Simulation summary

## Zr3Pb2BaO9 [Amm2]
DFT (PBE) results
direction-averaged hole mass mh (harmonic mean): 1.784 m_0

## cubic spinel Rh2CuO4
DFT (PBE) results
remark: doubtful
electronic density of states near the Fermi level (within about 0.4 eV): 0.643 states/eV per atom
spin polarization near EF: -29.09 %

## alpha-germanium monotelluride [R3m]
DFT (PBE) results
remark: without LO-TO splitting
maximum zone-center phonon frequency (no LO-TO splitting): 135 cm^-1
observed: highest zone-centre phonon 140 cm⁻¹ (rhombohedral, A1 mode, Raman)

## HfTe2 (hafnium ditelluride) [Pa-3]
rev-vdW-DF2 results
Debye temperature (elastic): 197.2 K

## 1T-TiSe2 [P-3m1], -2.4% biaxial strain in the (0001) plane
PBE+D3(BJ) results
lowest ω_opt(Γ) (< 0 if imaginary): 140.6 cm^-1

## SrTiO3 (STO) [P4mm], cell parameters taken from BaTiO3
r2SCAN meta-GGA results
lowest ω_opt(Γ) (< 0 if imaginary): -119.3 cm^-1
direction-averaged optical dielectric constant: 5.088
directionally averaged long-wavelength refractive index: 2.256
double refraction (ne − no): -0.157
observed: unstrained SrTiO3 (cubic, Pm-3m): refractive index 2.38 (at 656.3 nm); unstrained SrTiO3 (perovskite, Pm-3m): electronic permittivity 5.2; unstrained SrTiO3 (phase not stated): size of the birefringence 0.0024 (single crystal, fully 18O-substituted, approximate low-temperature maximum, under 1.40 kV/cm along [110], rotating analyzer)

## PtVS2Se2 [P-3m1]
PBE+D3(BJ) results
ΔEf: -0.6 eV atom⁻¹

## Cd2CaS3 [Cmmm]
DFT-LDA results
electronic density of states near the Fermi level (within about 0.2 eV): 0.197 states/eV per atom